First-principles data

Task: estimate the LAK on r²SCAN geometries result for a Zn atom (bonded to 4 O at 1.89 to 2.32 Å) in amorphous InGaZnO4 of low density (4.75 g/cm³) (defect-free, quenched sample 3) (remark: such values missed their lab check; a learned potential made the glass).
Answer: ⁶⁷Zn C_Q 38.3 MHz